- pseudobrookite Fe2TiO5, (023) surface: r2SCAN+U+rVV10 IE (semilocal DFT) 6.94 eV, electron affinity Eea calculated with a semilocal XC functional 4.35 eV
- Mg2CdO3 (P-3m1, #164): r²SCAN average volume per atom 10.6 Å³/atom
- Sc6MoO12 (R-3, #148): r²SCAN bulk elastic modulus 179 GPa
- α-MnO2: r2SCAN+U (on a learned potential's structures, which DFT didn't relax again where its forces were small, with any size correction from that potential's own relaxations) copper interstitial migration energy along the most favorable pathway 0.362 eV
- ScTi2N3 (C2/m, #12): r²SCAN heat of formation -2.02 eV atom⁻¹
- LiAgTiF6 (P-31c, #163), (10-12) surface: r²SCAN (remark: perhaps lowered by a distortion) γ_surf 0.33 J/m²
- Hf3TiN2 (Amm2, #38): RPBE (remark: −3.08 eV on another face) CO adsorption energy (RPBE) -2.187 eV
- MnAl4 (I4/m, #87): r²SCAN mass density 3.65 g/cc, ΔE vs. competing phases 36 meV per atom, cohesion energy 3.67 eV atom⁻¹, density of states at the Fermi energy 0.44 per eV per atom [measured: MnAl4 (phase not stated): density 3.624 g/cm³ (X-ray)]
- LaPb2Bi2 (R-3m, #166): r²SCAN heat of formation -0.40 eV atom⁻¹
- Pr3HoO6 (Ia-3, #206), Ca incorporated on the Pr sublattice: the study of a defect (r2SCAN, against HSE06's band edges, with one trapped carrier's self-interaction removed) formation energy of the dopant with the Fermi level at midgap 0.37 eV
- Er7Ni2Te2 (Imm2, #44): r2SCAN+rVV10 (remark: 4f moments left out; the magnetic order is undecided) largest atom-resolved magnetic moment 0.02 μB, saturation magnetisation μ_0M_s 0.02 T, absolute value of the spin polarization at EF 8 %
- Ca3CePt4 (Pm, #6), (001) surface: RPBE ΔE_H (RPBE) -0.35 eV